Computed values

Task: estimate the DFT-HSE06 result for Mg on Al's site next to a vacancy of Al in rhombohedral LaAlO3 (R-3c) (remark: a level of Mg_Al–v_Al may be missing; shallow levels aren't counted).
Answer: lowest stable charge -4 e